When Ag5Ge2O6 [No. 162] is calculated with r²SCAN, the Ag 4d orbital occupancy per atom is 9.8, the silver 4d band centre (filled states only, Fermi level at zero) is -4.20 eV, the Ge 4s orbital occupancy per atom is 0.7, the germanium 4s band centre (filled states only, Fermi level at zero) is -9.26 eV, the Ge 4p orbital occupancy per atom is 1.0 and the germanium 4p band centre (filled states only, Fermi level at zero) is -6.17 eV. We ran r²SCAN+rVV10 on Ru2Cs3OCl10 [No. 139] and found that its Cl 3p orbital occupancy per atom is 5.4 and its chlorine 3p band centre (filled states only, Fermi level at zero) is -2.39 eV. We ran r²SCAN on Al8Ir4Ti3 [No. 225] and found that its Ti 3d orbital occupancy per atom is 2.9, its titanium 3d band centre (filled states only, Fermi level at zero) is -2.08 eV, its Ir 5d orbital occupancy per atom is 8.1, its iridium 5d band centre (filled states only, Fermi level at zero) is -3.69 eV, its Al 3p orbital occupancy per atom is 2.2 and its aluminum 3p band centre (filled states only, Fermi level at zero) is -4.19 eV. When ZrTe4 [No. 124] is calculated with r²SCAN+rVV10, the Zr 4d orbital occupancy per atom is 3.0, the zirconium 4d band centre (filled states only, Fermi level at zero) is -2.60 eV, the Te 5s orbital occupancy per atom is 1.9, the tellurium 5s band centre (filled states only, Fermi level at zero) is -11.25 eV, the Te 5p orbital occupancy per atom is 4.2 and the tellurium 5p band centre (filled states only, Fermi level at zero) is -2.88 eV.